Mo₂S₃Se₅W₂ (P3m1), biaxially strained by -3% in the (0001) plane, cell otherwise fixed
functional: GFN1-xTB (tight binding)
harmonic mean of the directional hole effective masses: 1.217 m_e
strain-induced change in total energy: 21.07 meV atom⁻¹
average in-plane normal stress (+ tensile, − compressive): -6.434 GPa

gallium scandium aluminum oxide GaScAl₂O₆ (R3)
functional: GLLB-SC
remark: doubtful
harmonic mean of the directional hole effective masses: 2.001 m_e

tungsten molybdenum telluride WMoTe₄ (P-6m2)
functional: rev-vdW-DF2
remark: doubtful
harmonic mean of the directional hole effective masses: 1.431 m_e

B₂O₅Pb₂ (P-1)
functional: mBJ
remark: doubtful
harmonic mean of the directional hole effective masses: 2.977 m_e

Cd2MgSe3 (P3m1), +4.5% uniaxial strain along [1-100]
functional: GGA-PBE
harmonic mean of the directional hole effective masses: 0.253 m_e
longitudinal stress in uniaxial tension (+) or compression (−): 2.076 GPa

barium gallium niobium oxide Ba₂GaNbO₆ (Pmm2)
functional: WC
remark: doubtful
harmonic mean of the directional hole effective masses: 1.361 m_e

SbAlO3 (P4mm), at 2 GPa
functional: rev-vdW-DF2
harmonic mean of the directional hole effective masses: 0.434 m_e

yttrium gallium aluminum nitride Y₂Ga₃AlN₆ (Cm)
functional: AM05
harmonic mean of the directional hole effective masses: 1.228 m_e